DFT results

Crystal; Space group; Case; Theory; Remark; Relative energy taking the R3 atomic ordering with 71% unlike-species pairs as zero [meV per atom]
rhombohedral LiBi2NbO6; R3; R3 order with 50% unlike pairs; DFT (LDA); doubtful: it includes the strain energy of another functional's geometry; 14.39
SrLa2SnO6; R3; R3 order with 62% unlike pairs; SevenNet-l3i5 (machine-learned potential); doubtful: a label or description may not fit the structure that was computed; -5.802